Computed values

| Compound | Symmetry | System | Method | Remark | Result |
|---|---|---|---|---|---|
| [SiO2(OH)2]²⁻(aq) + C2H5NO2(aq) ⇌ [SiO(C2H3NO2)(OH)2]²⁻(aq) + H2O | - | ligand, in any protonation state: acetohydroxamate | ωB97M-V/SMD//B3LYP-D4 with 12 explicit outer waters | not checked against measurements, and ωB97M-V/SMD's mean absolute error on binding constants is 1.8 log units | decadic logarithm of Keq at 25 °C -0.3; ΔG° of reaction at 25 °C 1.7 kJ/mol |
| bare Ru(0001) | - | surface Ru atom (bonded to H and 9 Ru, and to C and Si of the adsorbate; 0.1 Å above the adsorbate-free surface's top heavy atom) beside reacted SiMe3(OEt) (split into C4H11OSi (on Ru) and CH3 (on Ru)), coverage 0.99 per nm² | RPBE ΔSCF on r2SCAN+rVV10 geometries | its lab check passed, but had no case like this; other products may be lower | Ru 3d5/2 core-level binding energy (CLBE, Fermi-level reference, aligned to one measured peak) 279.77 eV; ΔBE(Ru 3d5/2) vs. the substrate peak -0.23 eV |
| gas-phase reaction [RhCl(CO)2]2 → 2 RhCl(CO)2 | - | - | a collision-limit estimate on PBE0-D3(BJ) | not checked against measurements | upper limit of log10 k∞ (k∞ in s⁻¹) at 200 °C -5.6; upper limit of log10 k∞ (k∞ in s⁻¹) at 300 °C -1.0; upper limit of log10 k∞ (k∞ in s⁻¹) at 400 °C 2.1 |
| InGaZnO4 in the amorphous phase | - | O atom (bonded to 3 In and 1 Ga; 2.68 Å from the defect) at an O vacancy holding one H (charge -1; as H on metal; the missing O was bonded to 1 In and 3 Ga; nearest metals Ga at 2.0 Å, Ga at 2.2 Å, Ga at 2.5 Å, In at 2.5 Å and In at 2.9 Å) | r2SCAN | not checked against measurements; a learned potential made the glass; metals trap two of the electrons, and in HSE06 such forms are almost never as stable as charge +1; without the cell's charged background, about 0.2 eV higher per unit of positive charge; with the core hole its sign may differ | initial-state oxygen 1s core-electron binding energy minus its mean value in the film without defects -0.14 eV; initial-state O 1s core-level binding energy shift relative to the same atom in the defect-free structure -0.23 eV |
| titanium tin carbide MAX phase | - | - | TASK | not checked against measurements | G/A (ballistic) across (0001) 0.320 ×10¹⁵ S/m²; G/A (ballistic) across (10-10) 0.636 ×10¹⁵ S/m²; G/A (ballistic) across (11-20) 0.637 ×10¹⁵ S/m²; G/A (ballistic) across (10-11) 0.638 ×10¹⁵ S/m²; direction-averaged specific Sharvin conductance 0.569 ×10¹⁵ S/m² |
| gas-phase reaction BMe2(NC4H8) → BMe2 + NC4H8 | - | NC4H8: pyrrolidino | ωB97M(2)//PBE0-D3(BJ) | not checked against measurements | DH_298 (bond dissociation enthalpy) 525.4 kJ/mol |
| N(CH3)2 adsorbed on the Ni/Si-terminated NiSi(111) surface | - | - | rev-vdW-DF2 | this method missed its lab check | formation energy relative to CH4(g), NH3(g) and H2(g) 0.65 eV |
| corundum (alumina) | - | In(Al), charge state q = 0 | PBEsol | - | on-site force constant of In along the softest direction 19.2 eV/Å²; on-site force constant of In along the intermediate principal axis 29.0 eV/Å²; on-site spring constant k_max of indium in the direction of greatest stiffness 29.0 eV/Å² |
| the gas-phase dissociative electron attachment e⁻ + In(OH)3 → In(OH)2⁻ + OH | - | - | r2SCAN-D4//ωB97X-D3(BJ) | not checked against measurements | reaction threshold energy from thermochemistry at 0 K 1.05 eV |
| *CHF3 → *CF3 + *H over Rh(111) | - | - | harmonic transition-state theory on RPBE//rev-vdW-DF2 | - | base-10 logarithm of the per-site reverse rate constant in s⁻¹ at 300 °C and unit coverages 3.5; log10 of the reaction probability per incident gas molecule at 300 °C -13.7 |
| an extra Ir atom in amorphous Si3N4 | - | charge -1, mean over cells' lowest sites | r2SCAN | this method missed its lab check; a learned potential made the glass; the guest binds to a flaw of the glass in some cells | nearest-neighbour distance from Ir 2.08 Å |
| KPb2 | P6_3/mmc, no. 194 | after r2SCAN structural relaxation | HSE06 + Boltzmann transport with a constant mean free path | the same calculation in r2SCAN missed its lab check | ordinary Hall coefficient R0 at 295 K in a weak field parallel to a (negative for electron-like carriers) -2.85 ×10⁻¹⁰ m³/C; ordinary Hall coefficient R0 in the low-field limit (T = 295 K, H ∥ c, negative for electrons) 1.20 ×10⁻¹⁰ m³/C; orientation-averaged normal Hall coefficient at 295 K (low field, negative for n-type conduction) -1.50 ×10⁻¹⁰ m³/C |